Simulation summary

formula & symmetry & method & highest magnetic moment on any atom [μB] & μ_0M_s [T] & energy by which FM order is favored over the best competing order [meV per magnetic atom] \\
\hline
Ca$_{3}$CoFe$_{4}$O$_{12}$ & I4$_{1}$/acd, tetragonal & r2SCAN+U & 3.70 & 0.15 & -157.1 \\